MnFeNi4Pt2 [P-4m2]; PBE; E_f -0.20 eV per atom
La2VAlO6 [P4/mmm]; RPBE; density of states N(E) averaged over approximately EF ± 0.2 eV 0.216 states/eV per atom; spin polarization ratio near the Fermi energy 82.54 %
PbGeO2 [Cm], under an applied pressure of 1 GPa; rev-vdW-DF2; directional harmonic mean hole mass ⟨1/mh*⟩⁻¹ 2.977 mₑ
La2CoNiS6 [R-3]; MACE-MPA-0 (machine-learned potential); elastic tensor component C44 22.08 GPa
V2Mo2SSe7 [P3m1], on the lattice of Nb2Mo2SSe7; rev-vdW-DF2; density of states N(E) averaged over approximately EF ± 0.4 eV 0.299 states/eV per atom; spin polarization ratio near the Fermi energy -19.50 %; maximum atom-resolved spin moment 0.899 μ_B
Hf2ZrCN2 [C2/m], C2/m order; PET-OMat-S (machine-learned potential); E_f -1.58 eV per atom
HfZrO4 [Pc]; HSE06@PBE; theoretical min. direct gap 6.248 eV
TiMnGa2 [Cmmm]; AM05; net magnetization 0.55 μB/atom
L12 Ni3Ge, under an applied pressure of 2 GPa; PBE; average Fermi velocity 1.637 10⁵ m/s
Ba2ZnBi2 [Ibam]; PBE+D3(BJ); E_f -0.76 eV per atom
SbGaP2 [Pmmn]; PBEsol; mean atomic volume 18.9 A^3/atom
ordered Ge0.25Si0.75 [Cm], uniaxial [001] strain of -1%; GFN1-xTB (tight binding); energy relative to the unstrained structure 0.678 meV/atom; applied uniaxial stress (σ > 0 for tension) -0.895 GPa
PbZnSnS4 [R3m]; LDA; mean atomic volume 24.0 A^3/atom
CsBa2AsCl2 [P-6m2]; PBE (remark: doubtful); ⟨ε∞⟩ 4.715
MgCo2O4 [Pmmn]; r2SCAN; longest Mg–neighbour distance in the first coordination sphere 2.188 Å
Mo3NbS4Se4 [P3m1]; PBEsol (remark: doubtful); density of states N(E) averaged over approximately EF ± 0.4 eV 0.210 states/eV per atom